Calculations on BaYSe₂F [P4/mmm, tetragonal] with DFT (PBEsol) yield an elastic Debye temperature of 285.6 K. With HSE06 hybrid DFT, we obtain for BaNbAs2 [P63/mmc] a calculated band gap of 0.0 eV. With MACE-MPA-0 (machine-learned potential), we obtain for W₂Ru₂Cu₃Ni [Cmmm, orthorhombic] an energy relative to the Fmmm order of -5.240 meV/atom. With PBE0, we obtain for Sc6TeO12 [R-3] a calculated band gap of 6.3 eV.